With HSE06, we obtain for RbY2InS4 in P-6m2 a formation energy per atom of -1.83 eV atom⁻¹.